DFT results

## orthorhombic Pt1 Rh1 V1 W1 (#47)
r2SCAN meta-GGA results
ε2^inter(0.5 eV): 28
ε2^inter(0.75 eV): 22
ε2^inter(1 eV): 29
ε2^inter(1.25 eV): 39
ε2^inter(1.5 eV): 42
ε2^inter(2 eV): 41

## tetragonal Fe1 La2 Sn1 Y1 (#123)
r2SCAN meta-GGA results
bare plasma frequency ωpl: 3.68 eV
root-mean-square Fermi velocity: 5.16 ×10⁵ m/s
ρ0 × λ: 20.6 ×10⁻¹⁶ Ω m²
ħω_p,min: 2.64 eV
ωp,max: 4.10 eV
ρ × λ (best axis): 17.5 ×10⁻¹⁶ Ω m²